GGA-PBE predicts that ScInAl4N6 (Cm) (remark: doubtful: it includes the strain energy of another functional's geometry) has an energy of mixing ΔE_mix (reference states: InAl2N3 and ScAl2N3, both in space group Cm) of 0.773 meV atom⁻¹.